Simulation summary

compound & case & functional & remark & result \\
\hline
amorphous SiO₂ with 4.1 OH/nm² & reaction O-[C4H12NSi]* + AlMe3 → O-AlMe2* + [C4H12NSi]Me (AlMe3 = trimethylaluminium) at a full inhibitor layer of bis(dimethylamino)dimethylsilane (bound by SiMe2(NMe2)2 + H* → SiC4H12N* + C2H7N; 2.1 per nm²), less one molecule per cell,, surface cell area 1.45 nm², p = 10 Pa & transition-state theory on ωB97M-V//r2SCAN+rVV10 & not checked against measurements; one patch of a glass that a learned potential made; the reference layer relaxed to a lower form; the slab has a lower form; with estimated vibrations & common logarithm of the forward reaction rate coefficient (per second, from the adsorbed state) at 250 °C -7.2 \\
NH₂/NH-terminated amorphous Si₃N₄ (4.3 NH₂/nm², 4.3 NH/nm²) & reaction [C2H3O2]* + Ru(chd)(CO)3 → [C2H3O2]Ru(chd)(CO)2* + CO (Ru(chd)(CO)3 = tricarbonyl(1,3-cyclohexadiene)ruthenium) at a full inhibitor layer of acetic acid (bound by AcOH + NH2* → C2H3O2* + NH3; 4.3 per nm²), less one molecule per cell,, surface cell area 1.16 nm², p = 10 Pa & transition-state theory on ωB97M-V//r2SCAN+rVV10 & not checked against measurements; from a constrained structure, not a true saddle; its edge-sharing tetrahedra may be unusually reactive; one patch of a glass that a learned potential made; the slab has a lower form; with estimated vibrations & common logarithm of the forward reaction rate coefficient (per second, from the adsorbed state) at 250 °C -5.2 \\
amorphous HfO₂ with 6.7 OH/nm² & reaction O-[C6H11]* + MoO2Cl2 → O-MoOCl2(O[C6H11])* at a full inhibitor layer of 3-hexyne (bound by hexyne + H* → C6H11*; 2.5 per nm²), surface cell area 1.19 nm², p = 10 Pa & transition-state theory on rev-vdW-DF2//r2SCAN+rVV10 & not checked against measurements; from a constrained structure, not a true saddle; one patch of a glass that a learned potential made; with estimated vibrations & common logarithm of the forward reaction rate coefficient (per second, from the adsorbed state) at 400 °C 2.3 \\
Ru(0001) (clean surface) & reaction [C5H6O2]H* + Ru(EtCp)(NC4H4) → [C5H6O2]Ru(NC4H4)* + EtCpH (Ru(EtCp)(NC4H4) = (ethylcyclopentadienyl)(pyrrolyl)ruthenium) at a full inhibitor layer of acetylacetone (enol) (bound by Hacac → C5H7O2* + ½ H2; 2.5 per nm²), surface cell area 1.57 nm², p = 10 Pa & transition-state theory on rev-vdW-DF2//r2SCAN+rVV10 & not checked against measurements; from a constrained structure, not a true saddle; with estimated vibrations & common logarithm of the forward reaction rate coefficient (per second, from the adsorbed state) at 250 °C -23.2 \\
amorphous Al₂O₃ with 7.2 OH/nm² & reaction [C2H3O2]* + AlMe3 → Me* + [C2H3O2]AlMe2* (AlMe3 = trimethylaluminium) at a full inhibitor layer of acetic acid (bound by AcOH + OH* → C2H3O2* + H2O; 5.4 per nm²), surface cell area 1.11 nm², p = 10 Pa & transition-state theory on rev-vdW-DF2//r2SCAN+rVV10 & not checked against measurements; from a constrained structure, not a true saddle; one patch of a glass that a learned potential made; the reference layer relaxed to a lower form; the slab has a lower form; with estimated vibrations & common logarithm of the forward reaction rate coefficient (per second, from the adsorbed state) at 250 °C -7.9 \\